Q: What does DFT (r2SCAN) give for Sc2SiS (Cmcm) (remark: metallic, and in good metals electrons carry most of the heat)?
A: The electronic thermal conductivity κ_e at 300 K estimated using the Wiedemann-Franz law is 19 W/(m·K), the bulk-to-shear modulus ratio is 1.47, the longitudinal wave speed c_L is 7.56 km s⁻¹, the transverse speed of sound is 4.51 km s⁻¹, the Debye velocity is 4.99 km s⁻¹, the Debye temperature is 568 K and the minimum lattice contribution to the thermal conductivity is 1.3 W/(m·K).

Task: estimate the DFT (r2SCAN) result for ScNiRhZn (F-43m) (remark: metallic, and in good metals electrons carry most of the heat).
Answer: κ_e at 300 K (Wiedemann–Franz, PBEsol) 34 W/(m·K), bulk-to-shear modulus ratio 5.08, longitudinal wave speed c_L 4.91 km s⁻¹, transverse speed of sound 1.94 km s⁻¹, Debye velocity 2.20 km s⁻¹, Debye temperature 271 K and minimum lattice contribution to the thermal conductivity 0.84 W/(m·K)

Q: What does DFT (r2SCAN) give for Sc2PdAl8 (P4/mmm) (remark: metallic, and in good metals electrons carry most of the heat)?
A: The electronic thermal conductivity κ_e at 300 K estimated using the Wiedemann-Franz law is 65 W/(m·K), the bulk-to-shear modulus ratio is 1.42, the longitudinal wave speed c_L is 7.30 km s⁻¹, the transverse speed of sound is 4.40 km s⁻¹, the Debye velocity is 4.86 km s⁻¹, the Debye temperature is 562 K and the minimum lattice contribution to the thermal conductivity is 1.3 W/(m·K).

Task: estimate the DFT (r2SCAN) result for HfZn (Pm-3m) (remark: metallic, and in good metals electrons carry most of the heat).
Answer: electronic thermal conductivity κ_e at 300 K estimated using the Wiedemann-Franz law 36 W/(m·K), bulk-to-shear modulus ratio 2.28, longitudinal wave speed c_L 4.16 km s⁻¹, transverse speed of sound 2.19 km s⁻¹, Debye velocity 2.45 km s⁻¹, Debye temperature 280 K and minimum lattice contribution to the thermal conductivity 0.70 W/(m·K)

Task: estimate the DFT (r2SCAN) result for Sc2PdAu (P4/mmm) (remark: metallic, and in good metals electrons carry most of the heat).
Answer: electronic thermal conductivity κ_e at 300 K estimated using the Wiedemann-Franz law 31 W/(m·K), bulk-to-shear modulus ratio 3.16, longitudinal wave speed c_L 4.40 km s⁻¹, transverse speed of sound 2.07 km s⁻¹, Debye velocity 2.33 km s⁻¹, Debye temperature 262 K and minimum lattice contribution to the thermal conductivity 0.68 W/(m·K)

Task: estimate the DFT (r2SCAN) result for La2MgAl (P4/mmm) (remark: metallic, and in good metals electrons carry most of the heat).
Answer: κ_e at 300 K (Wiedemann–Franz, PBEsol) 7.3 W/(m·K), bulk-to-shear modulus ratio 1.85, longitudinal wave speed c_L 3.86 km s⁻¹, transverse speed of sound 2.16 km s⁻¹, Debye velocity 2.40 km s⁻¹, Debye temperature 231 K and minimum lattice contribution to the thermal conductivity 0.48 W/(m·K)

Task: estimate the DFT (r2SCAN) result for Pd2NbAl (P4/mmm) (remark: metallic, and in good metals electrons carry most of the heat).
Answer: electronic thermal conductivity κ_e at 300 K estimated using the Wiedemann-Franz law 46 W/(m·K), bulk-to-shear modulus ratio 2.48, longitudinal wave speed c_L 5.66 km s⁻¹, transverse speed of sound 2.90 km s⁻¹, Debye velocity 3.24 km s⁻¹, Debye temperature 391 K and minimum lattice contribution to the thermal conductivity 1.0 W/(m·K)

Q: What does DFT (r2SCAN) give for Y2Au (Pnma) (remark: metallic, and in good metals electrons carry most of the heat)?
A: The electronic thermal conductivity κ_e at 300 K estimated using the Wiedemann-Franz law is 7.7 W/(m·K), the bulk-to-shear modulus ratio is 2.73, the longitudinal wave speed c_L is 3.56 km s⁻¹, the transverse speed of sound is 1.76 km s⁻¹, the Debye velocity is 1.98 km s⁻¹, the Debye temperature is 198 K and the minimum lattice contribution to the thermal conductivity is 0.44 W/(m·K).

Q: What does r2SCAN+rVV10 give for YTe2 (P4/nmm) (remark: metallic, and in good metals electrons carry most of the heat)?
A: The electron thermal conductivity at 300 K via the Wiedemann–Franz relation (PBEsol including spin–orbit interaction) is 25 W/(m·K), the bulk-to-shear modulus ratio is 2.32, the longitudinal wave speed c_L is 3.93 km s⁻¹, the transverse speed of sound is 2.06 km s⁻¹, the Debye velocity is 2.30 km s⁻¹, the Debye temperature is 223 K and the minimum lattice contribution to the thermal conductivity is 0.47 W/(m·K).

Task: estimate the DFT (r2SCAN) result for BaPb3-type YAl3 (remark: metallic, and in good metals electrons carry most of the heat).
Answer: electronic thermal conductivity κ_e at 300 K estimated using the Wiedemann-Franz law 38 W/(m·K), bulk-to-shear modulus ratio 1.39, longitudinal wave speed c_L 6.41 km s⁻¹, transverse speed of sound 3.89 km s⁻¹, Debye velocity 4.29 km s⁻¹, Debye temperature 476 K and minimum lattice contribution to the thermal conductivity 1.1 W/(m·K)

Task: estimate the DFT (r2SCAN) result for CaAg10Zn2 (Fmmm) (remark: metallic, and in good metals electrons carry most of the heat).
Answer: electronic thermal conductivity κ_e at 300 K estimated using the Wiedemann-Franz law 85 W/(m·K), bulk-to-shear modulus ratio 3.59, longitudinal wave speed c_L 3.74 km s⁻¹, transverse speed of sound 1.68 km s⁻¹, Debye velocity 1.90 km s⁻¹, Debye temperature 215 K and minimum lattice contribution to the thermal conductivity 0.57 W/(m·K)

Q: What does r2SCAN+rVV10 give for Ba2Zn (I4/mmm) (remark: metallic, and in good metals electrons carry most of the heat)?
A: The κ_e at 300 K (Wiedemann–Franz, r2SCAN) is 16 W/(m·K), the bulk-to-shear modulus ratio is 1.64, the longitudinal wave speed c_L is 2.53 km s⁻¹, the transverse speed of sound is 1.47 km s⁻¹, the Debye velocity is 1.63 km s⁻¹, the Debye temperature is 139 K and the minimum lattice contribution to the thermal conductivity is 0.25 W/(m·K).

Q: What does DFT (r2SCAN) give for Zr8C3N4 (C2/m) (remark: metallic, and in good metals electrons carry most of the heat)?
A: The electronic thermal conductivity κ_e at 300 K estimated using the Wiedemann-Franz law is 31 W/(m·K), the bulk-to-shear modulus ratio is 1.44, the longitudinal wave speed c_L is 8.00 km s⁻¹, the transverse speed of sound is 4.81 km s⁻¹, the Debye velocity is 5.32 km s⁻¹, the Debye temperature is 667 K and the minimum lattice contribution to the thermal conductivity is 1.7 W/(m·K).

Q: What does DFT (r2SCAN) give for TiZnIn2 (P4/mmm) (remark: metallic, and in good metals electrons carry most of the heat)?
A: The electronic thermal conductivity κ_e at 300 K estimated using the Wiedemann-Franz law is 71 W/(m·K), the bulk-to-shear modulus ratio is 1.73, the longitudinal wave speed c_L is 4.66 km s⁻¹, the transverse speed of sound is 2.66 km s⁻¹, the Debye velocity is 2.96 km s⁻¹, the Debye temperature is 333 K and the minimum lattice contribution to the thermal conductivity is 0.79 W/(m·K).

Task: estimate the DFT (r2SCAN) result for MgMnPt6 (P4/mmm) (remark: metallic, and in good metals electrons carry most of the heat).
Answer: κ_e at 300 K (Wiedemann–Franz, PBEsol) 52 W/(m·K), bulk-to-shear modulus ratio 2.40, longitudinal wave speed c_L 4.41 km s⁻¹, transverse speed of sound 2.28 km s⁻¹, Debye velocity 2.55 km s⁻¹, Debye temperature 308 K and minimum lattice contribution to the thermal conductivity 0.82 W/(m·K)

Q: What does DFT (r2SCAN) give for Sc6Se2S (P21/c) (remark: metallic, and in good metals electrons carry most of the heat)?
A: The electronic thermal conductivity κ_e at 300 K estimated using the Wiedemann-Franz law is 4.8 W/(m·K), the bulk-to-shear modulus ratio is 1.78, the longitudinal wave speed c_L is 5.71 km s⁻¹, the transverse speed of sound is 3.24 km s⁻¹, the Debye velocity is 3.60 km s⁻¹, the Debye temperature is 389 K and the minimum lattice contribution to the thermal conductivity is 0.89 W/(m·K).

Q: What does DFT (r2SCAN) give for VGe2 (I4/mmm) (remark: metallic, and in good metals electrons carry most of the heat)?
A: The electronic thermal conductivity κ_e at 300 K estimated using the Wiedemann-Franz law is 52 W/(m·K), the bulk-to-shear modulus ratio is 1.26, the longitudinal wave speed c_L is 6.31 km s⁻¹, the transverse speed of sound is 3.92 km s⁻¹, the Debye velocity is 4.32 km s⁻¹, the Debye temperature is 527 K and the minimum lattice contribution to the thermal conductivity is 1.3 W/(m·K).

Q: What does DFT (r2SCAN) give for Zr2CN (R-3m) (remark: metallic, and in good metals electrons carry most of the heat)?
A: The electronic thermal conductivity κ_e at 300 K estimated using the Wiedemann-Franz law is 58 W/(m·K), the bulk-to-shear modulus ratio is 1.37, the longitudinal wave speed c_L is 8.42 km s⁻¹, the transverse speed of sound is 5.12 km s⁻¹, the Debye velocity is 5.66 km s⁻¹, the Debye temperature is 724 K and the minimum lattice contribution to the thermal conductivity is 1.9 W/(m·K).

Task: estimate the DFT (r2SCAN) result for CaIn5Al (P4/mmm) (remark: metallic, and in good metals electrons carry most of the heat).
Answer: electronic thermal conductivity κ_e at 300 K estimated using the Wiedemann-Franz law 47 W/(m·K), bulk-to-shear modulus ratio 2.84, longitudinal wave speed c_L 3.32 km s⁻¹, transverse speed of sound 1.62 km s⁻¹, Debye velocity 1.82 km s⁻¹, Debye temperature 184 K and minimum lattice contribution to the thermal conductivity 0.42 W/(m·K)

Task: estimate the DFT (r2SCAN) result for Sr2PdAu3Al4 (P-4m2) (remark: metallic, and in good metals electrons carry most of the heat).
Answer: electronic thermal conductivity κ_e at 300 K estimated using the Wiedemann-Franz law 29 W/(m·K), bulk-to-shear modulus ratio 2.92, longitudinal wave speed c_L 3.95 km s⁻¹, transverse speed of sound 1.91 km s⁻¹, Debye velocity 2.15 km s⁻¹, Debye temperature 232 K and minimum lattice contribution to the thermal conductivity 0.57 W/(m·K)

Task: estimate the DFT (r2SCAN) result for TiTaW2 (F-43m) (remark: metallic, and in good metals electrons carry most of the heat).
Answer: electronic thermal conductivity κ_e at 300 K estimated using the Wiedemann-Franz law 61 W/(m·K), bulk-to-shear modulus ratio 2.94, longitudinal wave speed c_L 4.71 km s⁻¹, transverse speed of sound 2.28 km s⁻¹, Debye velocity 2.56 km s⁻¹, Debye temperature 301 K and minimum lattice contribution to the thermal conductivity 0.80 W/(m·K)

Task: estimate the DFT (r2SCAN) result for ZrAuZn (P63/mmc) (remark: metallic, and in good metals electrons carry most of the heat).
Answer: electronic thermal conductivity κ_e at 300 K estimated using the Wiedemann-Franz law 28 W/(m·K), bulk-to-shear modulus ratio 2.62, longitudinal wave speed c_L 4.23 km s⁻¹, transverse speed of sound 2.13 km s⁻¹, Debye velocity 2.39 km s⁻¹, Debye temperature 274 K and minimum lattice contribution to the thermal conductivity 0.70 W/(m·K)

Task: estimate the DFT (r2SCAN) result for BaPtSi (P213) (remark: metallic, and in good metals electrons carry most of the heat).
Answer: electronic thermal conductivity κ_e at 300 K estimated using the Wiedemann-Franz law 24 W/(m·K), bulk-to-shear modulus ratio 2.58, longitudinal wave speed c_L 3.90 km s⁻¹, transverse speed of sound 1.97 km s⁻¹, Debye velocity 2.21 km s⁻¹, Debye temperature 226 K and minimum lattice contribution to the thermal conductivity 0.51 W/(m·K)

Task: estimate the DFT (r2SCAN) result for YAgSn (P63mc) (remark: metallic, and in good metals electrons carry most of the heat).
Answer: electronic thermal conductivity κ_e at 300 K estimated using the Wiedemann-Franz law 23 W/(m·K), bulk-to-shear modulus ratio 1.70, longitudinal wave speed c_L 4.35 km s⁻¹, transverse speed of sound 2.49 km s⁻¹, Debye velocity 2.77 km s⁻¹, Debye temperature 287 K and minimum lattice contribution to the thermal conductivity 0.63 W/(m·K)